DFT results

process IrH(PF3)4(gas) + 1/8 (CH3)3CNH2(gas) → Ir(solid) + 4 PF3(gas) + 1/2 CH4(gas) + 1/8 NH3(gas) by rev-vdW-DF2 (remark: this method missed its lab check, putting depositions too far uphill) => ΔE_rxn (electronic) 1.68 eV, ΔG_rxn (200 °C, each gas at 1 bar) -1.19 eV, ΔG_rxn (300 °C, each gas at 1 bar) -1.74 eV, ΔG_rxn (400 °C, each gas at 1 bar) -2.27 eV